Calculated properties

A Hf atom (in Cl3HHfLaO2; bonded to O and 3 Cl, and to O of the surface) of the adsorbed product of the step La-O-H* + HfCl4 → La-O-HfCl3* + HCl (earlier: LaCp3 binds at O-H and loses Cp as CpH, then H2O replaces the grafted group's Cp with OH, releasing CpH (twice)) on (101)-oriented α-cristobalite SiO2 with a single-silanol surface concentration of 4.9 × 10¹⁴ cm⁻² (surface concentration Γ = 0.61 nm⁻²) was studied in HSE06 ΔSCF on r2SCAN+rVV10 geometries (remark: not checked against measurements; the product may have lower forms; less sure, as electrons probably drifted into a level that the hole pulls down; less sure for a transition metal in a compound), where its Hf 4f7/2 BE shift from Hf with 4 bonded Cl neighbors in HfCl4 vapor equals -1.83 eV.
The reaction AcOH → OAc* + H* (by O-H scission; AcOH = acetic acid) on clean Ru(0001) (1.01 nm² supercell) was studied in r2SCAN+rVV10, where its d_TS(O–H) of the bond cleaved in the reaction equals 1.25 Å, its lower limit on the imaginary-mode wavenumber at the TS equals 1081 cm^-1 and its ZPE correction to E_TS (reference: separated reactants) equals -0.19 eV.
Within CCSD(T)//ωB97X-D3(BJ), dissociative electron ionisation of an isolated HCO molecule giving neutral CO, H⁺ and 2 outgoing electrons (remark: not checked against measurements) is found to have a thermochemical threshold at 0 K of 14.19 eV.
the reaction TiI4* + SiH3* → TiI3* + SiH3I* on Si-terminated TiSi(210) (axes b < c < a) was studied in harmonic transition-state theory on RPBE//rev-vdW-DF2 (remark: close to its periodic image, so may depend on the cell's size), where its log10 k_fwd (s⁻¹ per site, unit coverages) at 200 °C equals 6.7, its log10 k_fwd (s⁻¹ per site, unit coverages) at 300 °C equals 7.8, its log10 k_fwd (s⁻¹ per site, unit coverages) at 400 °C equals 8.5 and its log10 of the reverse rate coefficient in s⁻¹ per surface site at 300 °C, for unit coverages of the reacting species equals 5.1.
the fcc Ir(111) / 1 atomic plane of hcp Ti(0001) / fcc Ir(111) junction (stacking sequence from the bottom, 16:13:16 surface-cell match, coherency strain at most 1.8%, relative azimuthal rotation of close-packed rows between neighbours 14° then 14°, twin relationship between the leads) was studied in LAK + Landauer transport (remark: the same calculation in r2SCAN missed its lab check on sharp joins of pure metals; an idealized interface; a layer is distorted or partly rebuilt), where its resistance-area product equals 1.04 fΩ m², its 1 − T̄ (T̄ = mean electron transmission probability) equals 66.0 % and its Landauer conductance per unit cross-sectional area equals 0.6350 ×10¹⁵ S/m².
Within r2SCAN meta-GGA, an O atom (bonded to 2 Ga and 2 Zn; 3.79 Å from the defect) at an O vacancy (charge +2; the missing O was bonded to 2 In and 2 Zn; nearest metals Zn at 2.2 Å, Zn at 2.4 Å, In at 2.5 Å, In at 2.7 Å and Ga at 2.9 Å) in amorphous mixed oxide of indium, gallium and zinc in the atomic proportions 2:1:1 (remark: not checked against measurements; a learned potential made the glass; includes a lasting rearrangement of the glass; without the cell's charged background, about 0.2 eV higher per unit of positive charge; with the core hole its sign may differ) is found to have an O 1s binding energy shift in the initial-state approximation, relative to the O mean in the pristine film of 0.64 eV and an O 1s binding energy shift without final-state effects, relative to the same atom in the absence of the defect of 0.25 eV.
The (Al_Ga + H_i) complex in indium gallium zinc oxide (P2/m) (Ga and Zn ordered in rows, charge +1, atom: Al with 5 O at 1.80 to 2.02 Å, part of the defect) was studied in HSE06 ΔSCF on r2SCAN geometries (remark: such values missed their lab check, which had only other elements), where its Al 2p core-level shift with respect to Al_Ga in the 0 charge state equals 0.67 eV.
Within ωB97M-V/SMD//B3LYP-D4 with no outer waters, aqueous [Cu(C2H6O7P2)(H2O)3] (square pyramidal, doublet, ligand bound by 2 phosphoryl O, protonated at alcohol O and phosphoryl O ×2; ligand, in any protonation state: 1-hydroxyethane-1,1-diphosphonate) is found to have an IAO charge on Cu of 1.45 e, an intrinsic atomic orbital charge on the 1-hydroxyethane-1,1-diphosphonate ligand of -1.64 e, a mean IAO partial charge on the H₂O ligands of 0.06 e, a most positive IAO partial charge among the hydrogen atoms of 0.442 e and a spin density condensed to the copper atom of 0.77.
the reaction IrCp(CO)* → Ir(CO)* + (Cp)* on Ir(111) was studied in rev-vdW-DF2, where its breaking Ir-C bond distance at the TS equals 2.40 Å, its abs(ν_imag) at the TS, rigid slab equals 43 cm^-1, its net Bader charge of the adsorbate at the transition state equals -0.19 e and its change in forward activation energy on including zero-point energy equals -0.08 eV.
Within DFT-LDA, polar orthorhombic Hf0.5Zr0.5O2 (space group 29) with cation-site Sb at 12.5% and compensating O vacancies on 3.12% of the O sublattice (no applied stress, one quasirandom Hf14Zr14Sb4O62 supercell, single-domain homogeneous reversal by way of the T phase (P4_2/nmc)) (remark: the same calculation in r2SCAN+rVV10 missed its lab check; real films switch at far lower fields) is found to have an intrinsic coercive field for forward switching, from the steepest slope of the energy path of 12.6 MV/cm and an E_c,int from the path's maximum slope, backward direction of 7.6 MV/cm.
Within RPBE//rev-vdW-DF2, Mo((CH3)3CN)2(N(CH3)2)2 adsorbed on Mo(110) precovered with 3.4 N(CH3)2 per nm² (surface cell area 1.75 nm²) (remark: the same calculation in rev-vdW-DF2 missed its lab check on clean surfaces) is found to have an E_ad (negative = bound) of 1.30 eV.
Within a collision-limit estimate on ωB97M-V//PBE0-D3(BJ), the gas-phase reaction WCl(OH)5 → W(OH)5 + Cl (remark: not checked against measurements) is found to have a log10(k∞,max/s⁻¹) at 200 °C of -12.4, a log10(k∞,max/s⁻¹) at 300 °C of -7.3 and a log10(k∞,max/s⁻¹) at 400 °C of -3.7.
AlH_ads → Al_ads + H_ads on the (111) surface of rhodium was studied in harmonic transition-state theory on rev-vdW-DF2 (remark: this method missed its lab check on barriers; an earlier saddle may be higher), where its log10 of the rate constant of the forward reaction in s⁻¹ at 200 °C equals 12.2, its log10 of the rate constant of the forward reaction in s⁻¹ at 300 °C equals 12.4, its log10 of the rate constant of the forward reaction in s⁻¹ at 400 °C equals 12.5 and its log10 of the reverse rate coefficient in s⁻¹ per surface site at 300 °C, for unit coverages of the reacting species equals 11.1.
Within PBEsol on rescaled r2SCAN geometries, (111) cleavage through a layer of substitutional La on Al sites in aluminium (Fm-3m) (3.63 La atoms/nm² (1 per 4 primitive surface cells), charge-neutral supercell, cleaved between atomic layers 2.30 Å apart) (remark: not checked against measurements; the guests by themselves already part the crystal) is found to have a relaxed work of separation W_sep (both surfaces combined) of 1.206 J/m2.
Within PBE0-D3(BJ), gaseous CoCp(C2Me2)(CO) (C2Me2: 2-butyne) is found to have a min. d(Co-C) (central atom–ligand) of 1.717 Å, a longest center-to-ligand Co-C distance of 2.102 Å, an intrinsic atomic orbital charge on the central Co of 0.76 e and a QTAIM charge on the central Co of 0.64 e.
Within optB88-vdW//rev-vdW-DF2, the reaction RuCl2(CO)3* + AlCl2* → RuCl(CO)3* + AlCl3* on the Al-terminated RuAl(100) surface (remark: this method puts whole depositions too far uphill) is found to have a reaction energy E_rxn, non-interacting separate adsorbates of -1.13 eV.
monoclinic (P21/c) ZrO2 with Y on 6.25% of the cation sites and compensating vacancies on 1.56% of the O sites, with the dopants filling adjacent cation planes in turn, normal to the polar phase's b axis (stress-free, Zr30Y2O63 cell) was studied in DFT-LDA (remark: not checked against measurements), where its energy relative to the polar orthorhombic Pca2_1 phase equals -32.3 meV per formula unit.
Within rev-vdW-DF2, the reaction Rh(Me-amd)(CO)2* → Rh(Me-amd)(CO)* + CO* on Al/Rh-terminated RhAl(110) (Me-amd: N,N'-dimethylacetamidinate) is found to have a breaking Rh-C bond distance at the TS of 2.89 Å, an abs(ν_imag) at the TS, rigid slab of 43 cm^-1, a net Bader charge of the adsorbate at the transition state of -0.69 e and a change in forward activation energy on including zero-point energy of -0.05 eV.
the reaction SiH4* → SiH3* + H* on Si-terminated tetragonal MoSi2(112) precovered with 16.9 Si per nm² (1.24 nm² cell) was studied in rev-vdW-DF2 (remark: not checked against measurements; the surface itself rearranges; the layer rearranges into a lower form than its reference; the layer has a lower arrangement that the search missed), where its reaction energy E_rxn, non-interacting separate adsorbates equals -1.32 eV.
Within HSE06 at r2SCAN's lattice, F on O's site next to interstitial H in α-Al2O3 (R-3c) (charge -2, C1 symmetry) is found to have a length of the shortest H–Al bond at the defect center in a supercell of 80 lattice sites with single-k-point sampling of 1.540 Å and a length of the shortest F–Al bond at the defect center in a supercell of 80 lattice sites with single-k-point sampling of 1.704 Å.
Within HSE06 hybrid DFT, an Al atom (bonded to 3 O at 1.72 to 1.74 Å and 1 N at 2.00 Å; bonded to the added N; 3.8 Å into the amorphous Al2O3 from the interface) at an O vacancy with added N (charge +3; spin moment 2 μB; 2.2 Å into the amorphous Al2O3 from the interface) in a stack of bilayer of a-Al2O3 on top of a-InGaZnO4 (remark: one small model of the interface; includes a wider rearrangement of the stack; atoms move off their sites) is found to have a net charge on Al from ground-state IAO population analysis of 1.33 e.
Within r2SCAN+rVV10, one Sc atom on suspended single-layer h-BN with a 21.8° tilt GB made of 5-7 rings, B-B bonded (adsorption geometry, approach from the underside) is found to have an atoms-in-molecules (AIM) charge on Sc of 0.97 e, a Hirshfeld magnetic moment of Sc of 0.89 μB, a total spin moment of the cell of 1 μB, a shortest Sc–B distance d_min of 2.24 Å and a shortest Sc–N distance d_min of 2.46 Å.
layered hexagonal (held flat) Al0.75Sc0.25N with Ge on 18.8% of the cation sites and compensating vacancies on 6.25% of the cation sites (stress-free, one quasi-random Al24Sc12Ge9N48 cell) was studied in r2SCAN+rVV10, where its CN_eff(N) equals 4.0 and its mean bond length around N equals 1.972 Å.
Within PBE0-D3(BJ), the gas-phase reaction [GaCl2(SMe)]2 → 2 GaCl2(SMe) (remark: not checked against measurements) is found to have a reaction enthalpy for dissociation at 298 K of 164.9 kJ/mol and a reaction entropy change at 298 K, 1 bar of 207 J/(mol K).
Within rev-vdW-DF2 on r2SCAN+rVV10 geometries, the reaction Si-H + H2 → Si-H + H2 of one molecule with one Si-H bond in hydrogenated amorphous SiC with 42 atomic percent hydrogen (simulated as Si40C44H60) (at one Si–H bond of length 1.47 Å chosen for a low saddle-point energy, with nearest neighbours 1 H and 3 C for the attacked atom and 1 Si for the leaving atom) (remark: the same calculation in r2SCAN+rVV10 missed its lab check on reaction energies; the glass is a bond-switching model; an exchange, so it measures only a rearrangement of the glass) is found to have an energy of reaction (referenced to the free gas and pristine glass, with the byproduct desorbed to the gas phase, negative when favorable) of 0.00 eV.
Cl_i in gold (Fm-3m) was studied in DFT (PBEsol) (remark: not checked against measurements; may not be converged with the cell's size), where its relative formation energy of Cl (most stable site = 0) equals 2.18 eV.
Within r2SCAN meta-GGA, an O atom (bonded to 3 In; 2.99 Å from the defect) at interstitial H (charge -1; as H on metal; nearest metals In at 1.9 Å, In at 1.9 Å, Zn at 2.8 Å, Zn at 2.9 Å and In at 3.1 Å) in amorphous In-Zn oxide (In:Zn = 5:1) (remark: not checked against measurements; a learned potential made the glass; usually not the lowest form at this charge; includes a lasting rearrangement of the glass; without the cell's charged background, about 0.2 eV higher per unit of positive charge; with the core hole its sign may differ) is found to have an O 1s binding energy shift in the initial-state approximation, relative to the O mean in the pristine film of -0.15 eV and an O 1s binding energy shift without final-state effects, relative to the same atom in the absence of the defect of -0.09 eV.
Within HSE06 on r2SCAN geometries, magnesium monoxide (Fm-3m) ((111)[11-2] shear loading, all other σ_ij = 0) (remark: the same calculation in r2SCAN missed its lab check; in r2SCAN an instability sets in before the peak) is found to have an ideal shear strength (estimated at the r2SCAN peak strain) of 29.1 GPa.
the SiH(CH3)3 adsorbate on Ni(111) was studied in detailed balance with unit sticking on rev-vdW-DF2 (remark: this method missed its lab check on binding energies), where its log10(k_d/s⁻¹) for desorption at 200 °C equals 11.1, its log10(k_d/s⁻¹) for desorption at 300 °C equals 11.7 and its log10(k_d/s⁻¹) for desorption at 400 °C equals 12.1.
Within ωB97M-V//ωB97X-D3(BJ), gaseous Zr(MeCp)Me(OMe)⁻ (singlet, anion of: methoxo(methyl)(methylcyclopentadienyl)zirconium) is found to have a singlet–triplet splitting ΔE_ST (triplet minus singlet, no ZPE) of 0.16 eV.
Bis(ethylcyclopentadienyl)ruthenium adsorbed on a full inhibitor layer of 3-hexyne (bound by hexyne → C6H9* + ½ H2; 3.4 per nm²) on bare Co(0001) (1.47 nm² cell) was studied in r2SCAN+rVV10 (remark: not checked against measurements), where its adsorption energy of the intact molecule, negative when bound equals -0.75 eV.
the gas-phase ligand-exchange reaction MoO2I2 + Si2H6 → MoH(O)2I + SiH3SiH2I was studied in ωB97M-V//ωB97X-D3(BJ) (remark: not checked against measurements), where its Δ_rH(298 K) equals 44.9 kJ/mol, its molar Gibbs energy change on reaction at 100 °C and a pressure of 1 bar equals 35.2 kJ/mol, its molar Gibbs energy change on reaction at 200 °C and a pressure of 1 bar equals 32.5 kJ/mol, its molar Gibbs energy change on reaction at 300 °C and a pressure of 1 bar equals 29.8 kJ/mol and its molar Gibbs energy change on reaction at 400 °C and a pressure of 1 bar equals 27.1 kJ/mol.